Computed values

BiSbSe2Te, sheet / LDA / theoretical band gap 0.81 eV
ZrSSe, nanosheet / r2SCAN+rVV10 / theoretical band gap 1.07 eV
SrO2 (strontium peroxide) (space group I4/mmm) / GGA-PBEsol / theoretical band gap 2.79 eV
HfZr2MoC2N2 (space group Cm), 1 + 1 superlattice / GGA-PBEsol / theoretical band gap 0.00 eV